Computed values

Within rev-vdW-DF2, the reaction chd* → cyclo[CH2CHCHCHCHCH]* + H* on Ir(111) precovered with 1.9 (EtCp) per nm² (1.61 nm² cell, chd: 1,3-cyclohexadiene) (remark: this method missed its lab check on clean surfaces' barriers) is found to have a transition-state energy relative to the adsorbed reactant of 0.50 eV.
the dissociation of adsorbed CH₂CHCH into adsorbed CHCHCH and H on Rh(100) was studied in optB88-vdW//rev-vdW-DF2 (remark: the same calculation in rev-vdW-DF2 missed its lab check), where its transition-state energy relative to the adsorbed reactant equals 0.30 eV.
the breakup of surface-bound CH₃OH into adsorbed CH₃ and OH fragments on the (0001) face of ruthenium already carrying 5.9 C₂H₅ per square nanometer (1.02 nm² cell) was studied in r2SCAN+rVV10//rev-vdW-DF2 (remark: the same calculation in rev-vdW-DF2 missed its lab check on clean surfaces' barriers; the program warned about an electronic state; a lower path, on which other bonds change too, may exist), where its transition-state energy relative to the adsorbed reactant equals 2.22 eV, its reverse E_a relative to isolated adsorbed products equals 2.45 eV and its transition-state energy relative to the gas-phase reactant equals 1.83 eV.